Compound & Symmetry & Case & Functional & Remark & Result \\
\hline
K$_{3}$NO$_{3}$ & I4cm, #108 & Sr$_\text{K}$ (6-fold site), 4.17% Sr & PBEsol & - & theoretical HOMO-LUMO energy gap ΔE$_{HL}$ 0.000 eV \\
VMn2Se3 & Pm & Cr substituting for Mn (8-fold site), 1 in 8 & vdW-DF2 & doubtful: the moment doesn't fit the electron count, so bands are partly filled on this k-mesh & theoretical HOMO-LUMO energy gap ΔE$_{HL}$ 0.000 eV \\
W2SSeTe2 & P3m1 & P substituting for S, 1 in 4 & SOGGA & - & theoretical HOMO-LUMO energy gap ΔE$_{HL}$ 0.000 eV \\
Sn$_{2}$PtS$_{2}$Se$_{4}$ & P3m1, #156 & - & optB88-vdW & - & theoretical HOMO-LUMO energy gap ΔE$_{HL}$ 0.119 eV \\
Mg8Si8SeO23 & Pm & - & DD-RSH-CAM & - & theoretical HOMO-LUMO energy gap ΔE$_{HL}$ 6.929 eV \\
MgCdSTe & P3m1 & Sb substituting for Te (site 1 of 3), 1 in 12 & vdW-DF-cx & doubtful: the moment doesn't fit the electron count, so bands are partly filled on this k-mesh & theoretical HOMO-LUMO energy gap ΔE$_{HL}$ 0.000 eV \\
2H-SnS2 & P-3m1 & Be substituting for Sn, 1 in 9 & HSE06+D3(BJ) & - & theoretical HOMO-LUMO energy gap ΔE$_{HL}$ 0.000 eV; cell spin magnetic moment 2 Bohr magnetons; largest local magnetic moment (spin contribution) 0.207 Bohr magnetons \\
3R-silver gallium oxide & - & silver-site vanadium, 1 in 7 & r2SCAN & - & theoretical HOMO-LUMO energy gap ΔE$_{HL}$ 0.000 eV \\
Pb3SSe2 & P21/m & neutral Se vacancy (site 2 of 2), 24-atom cell & LDA & - & theoretical HOMO-LUMO energy gap ΔE$_{HL}$ 0.000 eV \\
AuAg$_{5}$Te$_{8}$ & I$\bar{4}$, #82 & Ag$_\text{i}$ (q = 0), 28-atom cell & HSE06 & - & theoretical HOMO-LUMO energy gap ΔE$_{HL}$ 0.000 eV \\
GeSi8C & Cm & neutral Ge-on-Si antisite (site 3 of 8), 60-atom cell & GFN1-xTB (tight binding) & - & theoretical HOMO-LUMO energy gap ΔE$_{HL}$ 0.000 eV \\
rock-salt indium nitride & - & Pt$_\text{In}$, 1 in 16 & SCAN & doubtful: a missing or small moment may come from starting with too little spin, or none & theoretical HOMO-LUMO energy gap ΔE$_{HL}$ 0.000 eV \\
TaNbO$_{5}$ & Pm, #6 & v$_\text{Ta}$ (q = 0), 28-atom cell & HSE03 & - & theoretical HOMO-LUMO energy gap ΔE$_{HL}$ 0.185 eV; cell spin magnetic moment 5 Bohr magnetons; largest local magnetic moment (spin contribution) 0.916 Bohr magnetons \\
Ga$_{3}$Al$_{3}$As$_{2}$Sb$_{4}$ & Pmm2, #25 & Ga$_\text{Sb}$ (q = 0) (site 1 of 3), 24-atom cell & PBEsol & - & theoretical HOMO-LUMO energy gap ΔE$_{HL}$ 0.000 eV \\
BaCaAg2As2 & P-3m1 & Zn substituting for Ag, 5.56% Zn & vdW-DF2 & - & theoretical HOMO-LUMO energy gap ΔE$_{HL}$ 0.000 eV \\
chalcopyrite MgSnSb$_{2}$ & - & In$_\text{Sn}$, 1 in 10 & HSE06 & - & theoretical HOMO-LUMO energy gap ΔE$_{HL}$ 0.000 eV \\